First-principles data

Calculations on CH3NH_ad → CH3N_ad + H_ad on Al-terminated γ-TiAl (110) with optB88-vdW//rev-vdW-DF2 (remark: not checked against measurements) yield a reaction energy (each species adsorbed separately) of -0.58 eV.